* AuCuSn2 (space group #58): optB88-vdW average DOS within approximately ±0.2 eV of the Fermi level 0.335 states/eV per atom
* (110)-oriented MgAgAs-type YAuPb surface, 11.9-Å-thick slab: r²SCAN average DOS within approximately ±0.2 eV of the Fermi level 0.375 states/eV per atom
* (10-10)-oriented L11 PtCu surface (space group #166), 5.5-Å-thick slab: GGA-PBE average DOS within approximately ±0.2 eV of the Fermi level 0.824 states/eV per atom
* PdAuSn2, thin (10-10)-oriented layer, with a thickness of about 15 Å: LDA average DOS within approximately ±0.2 eV of the Fermi level 0.461 states/eV per atom
* (010)-oriented CoNiSi surface (space group #62), 3.6-Å-thick slab: GGA-PBEsol average DOS within approximately ±0.2 eV of the Fermi level 1.433 states/eV per atom
* NiSi2 (space group Fm-3m), (110) surface, 11.4 Å film: revPBE average DOS within approximately ±0.2 eV of the Fermi level 0.251 states/eV per atom
* (110)-oriented Ta2V3CN4 surface (space group #139), 8.4-Å-thick slab: GGA-PBE average DOS within approximately ±0.2 eV of the Fermi level 0.592 states/eV per atom
* (001)-oriented RuNiGeSi surface (space group #11), 19.4-Å-thick slab: optB86b-vdW average DOS within approximately ±0.2 eV of the Fermi level 0.389 states/eV per atom